DFT results

We ran HSE on Mn on Hf's site in 1T-HfS2 (P-3m1) (remark: may be too deep; this method missed its lab check on levels) and found that its free-to-bound emission linewidth at 300 K (electron capture in charge state 0) is 0.43 eV.
We ran HSE on C on In's site in InAl3As4 (P-43m) (an ordered alloy) (remark: this method missed its lab check on levels) and found that its 300 K emission peak width (FWHM) for capture of a VBM hole by the 0 charge state is 0.26 eV.
When a Li substitutional on Al in Ga3AlP4 (P-43m, no. 215) (chemically ordered alloy) is calculated with DD-RSH-CAM (remark: not converged with the cell's size; a charge may not be stable), the free-to-bound emission linewidth at 300 K (electron capture in charge state -1) is 0.35 eV.
We ran HSE on an interstitial W atom in Mg3CdTe4 (P-43m, no. 215) (chemically ordered alloy) (remark: a lower state may be missing; a charge may not be stable; this method missed its lab check on levels) and found that its 300 K emission peak width (FWHM) for capture of a VBM hole by the +1 charge state is 0.28 eV.